Formula & Space group & System & Method & Remark & Result \\
\hline
monoclinic HfO$_{2}$ & - & magnesium-vacancy pair (MgHf–VO) & PBE0 & - & association energy for Mg$_{Hf}^{-2}$ + V$_{O}^{+2}$ -> (Mg$_{Hf}$–V$_{O}$)$^{0}$ (energy cost of separating the pair) 1.79 eV; association energy for Mg$_{Hf}^{-2}$ + V$_{O}^{+1}$ -> (Mg$_{Hf}$–V$_{O}$)$^{-1}$ (energy cost of separating the pair) 0.97 eV; association energy for Mg$_{Hf}^{-2}$ + V$_{O}^{0}$ -> (Mg$_{Hf}$–V$_{O}$)$^{-2}$ (energy cost of separating the pair) 0.01 eV \\
β-Ga$_{2}$O$_{3}$ & C2/m & carbon-silicon pair (CO–SiGa) & HSE & C_O–Si_Ga(+5) may not be converged & association energy for E$_{F}$ at midgap (energy cost of separating the pair) -0.89 eV \\
baddeleyite (ZrO$_{2}$) & - & aluminum-silicon pair (AlZr–SiZr) & PBE0 & the host may rearrange around Al_Zr–Si_Zr(+1) & association energy for Al$_{Zr}^{0}$ + Si$_{Zr}^{+1}$ -> (Al$_{Zr}$–Si$_{Zr}$)$^{+1}$ (energy cost of separating the pair) 0.88 eV \\
alpha-Al$_{2}$O$_{3}$ & - & carbon-nitrogen pair (CAl–NO) & HSE & C_Al–N_O(-6) can rearrange into a lower defect; C_Al–N_O(-6) has rearranged away from the named sites; some electrons of C_Al–N_O(-6) may be the host's own; C_Al–N_O(-6) may not be converged; the host may rearrange around C_Al–N_O(-6); the host may rearrange around C_Al(-3) & association energy for C$_{Al}^{-3}$ + N$_{O}^{-1}$ + 2 e⁻ -> (C$_{Al}$–N$_{O}$)$^{-6}$ (energy cost of separating the pair) -0.06 eV \\
Al1 N1 & - & oxygen-oxygen pair (ON–ON) & HSE & - & association energy for E$_{F}$ at the VBM (energy cost of separating the pair) -0.56 eV; association energy for E$_{F}$ at midgap (energy cost of separating the pair) -0.56 eV; association energy for E$_{F}$ at the CBM (energy cost of separating the pair) 0.57 eV; association energy for neutral pair from neutral constituents (energy cost of separating the pair) 1.53 eV \\
InGaZnO4 & P2/m & Sn on Ga's site next to a vacancy of In, an ordered alloy & PBE0 & Sn_Ga–v_In(-2) can rearrange into a lower defect; Sn_Ga–v_In can rearrange into a lower defect & association energy for Sn$_{Ga}^{+1}$ + V$_{In}^{-3}$ -> (Sn$_{Ga}$–V$_{In}$)$^{-2}$ (energy cost of separating the pair) 0.94 eV \\
In1 P1 & - & beryllium-tin pair (BeIn–SnIn) & HSE & - & association energy for Be$_{In}^{-1}$ + Sn$_{In}^{+1}$ -> (Be$_{In}$–Sn$_{In}$)$^{0}$ (energy cost of separating the pair) 0.28 eV \\
monoclinic Hf1 O4 Zr1 & Pc & aluminum-yttrium pair (AlHf–YZr), an ordered alloy & HSE & the host may rearrange around Al_Hf–Y_Zr(0) & association energy for neutral pair from neutral constituents (energy cost of separating the pair) 1.33 eV \\
sinoite (Si$_{2}$N$_{2}$O) & - & carbon-hydrogen pair (C$_{N}$–H$_{i}$) & HSE & C_N–H_i(-2) is lower with its parts further apart & association energy for E$_{F}$ at the CBM (energy cost of separating the pair) -0.61 eV \\
Se1 Zn1 & - & chlorine-chlorine pair (ClSe–ClSe) & HSE & - & association energy for E$_{F}$ at the VBM (energy cost of separating the pair) -0.37 eV; association energy for E$_{F}$ at midgap (energy cost of separating the pair) -0.37 eV \\
Ga1 N1 & - & cadmium-sulfur pair (CdGa–SN) & HSE & - & association energy for Cd$_{Ga}^{0}$ + S$_{N}^{+1}$ -> (Cd$_{Ga}$–S$_{N}$)$^{+1}$ (energy cost of separating the pair) 0.15 eV; association energy for Cd$_{Ga}^{-1}$ + S$_{N}^{+1}$ -> (Cd$_{Ga}$–S$_{N}$)$^{0}$ (energy cost of separating the pair) 0.57 eV \\
cubic Y2O3 & Ia-3 & Ge on Y's site next to N on O's site & HSE & some electrons of Ge_Y–N_O(-3) may be the host's own; some electrons of Ge_Y(-3) may be the host's own & association energy for E$_{F}$ at the CBM (energy cost of separating the pair) -0.26 eV \\
zinc-blende SiGe & F-43m & phosphorus-phosphorus pair (PGe–PSi), an ordered alloy & HSE & P_Ge–P_Si(+2) can rearrange into a lower defect; P_Ge–P_Si can rearrange into a lower defect; P_Si(+1) can rearrange into a lower defect & association energy for P$_{Ge}^{+1}$ + P$_{Si}^{+1}$ -> (P$_{Ge}$–P$_{Si}$)$^{+2}$ (energy cost of separating the pair) -0.80 eV \\
zinc-blende SiC & - & boron-vacancy pair (BC–VSi) & HSE & B_C–v_Si(0) can rearrange into a lower defect; v_Si can rearrange into a lower defect & association energy for B$_{C}^{0}$ + V$_{Si}^{0}$ -> (B$_{C}$–V$_{Si}$)$^{0}$ (energy cost of separating the pair) 1.93 eV \\
α-quartz SiO$_{2}$ & - & sulfur-oxygen pair (S$_{O}$–O$_{i}$) & PBE0 & S_O–O_i(+2) has rearranged away from the named sites; the host may rearrange around S_O–O_i(+2) & association energy for S$_{O}^{+1}$ + O$_{i}^{+1}$ -> (S$_{O}$–O$_{i}$)$^{+2}$ (energy cost of separating the pair) 3.33 eV \\
zircon-type HfSiO$_{4}$ & - & aluminum-nitrogen pair (AlSi–NO) & r²SCAN & the host may rearrange around Al_Si–N_O(+2) & association energy for Al$_{Si}^{0}$ + N$_{O}^{+2}$ -> (Al$_{Si}$–N$_{O}$)$^{+2}$ (energy cost of separating the pair) 2.82 eV \\
bixbyite In2O3 & Ia-3 & F on O's site next to Zn on In's site & HSE & - & association energy for E$_{F}$ at midgap (energy cost of separating the pair) 0.73 eV; association energy for E$_{F}$ at the CBM (energy cost of separating the pair) 0.73 eV; association energy for neutral pair from neutral constituents (energy cost of separating the pair) 2.52 eV \\
cubic B1 N1 & F-43m & magnesium-sulfur pair (MgB–SN) & r²SCAN & - & association energy for Mg$_{B}^{0}$ + S$_{N}^{+1}$ -> (Mg$_{B}$–S$_{N}$)$^{+1}$ (energy cost of separating the pair) -0.22 eV; association energy for Mg$_{B}^{-1}$ + S$_{N}^{+1}$ -> (Mg$_{B}$–S$_{N}$)$^{0}$ (energy cost of separating the pair) 0.11 eV \\
As1 Ga1 & - & oxygen-zinc pair (OAs–ZnGa) & HSE & - & association energy for E$_{F}$ at the VBM (energy cost of separating the pair) 0.78 eV; association energy for E$_{F}$ at midgap (energy cost of separating the pair) 0.78 eV; association energy for neutral pair from neutral constituents (energy cost of separating the pair) 1.82 eV \\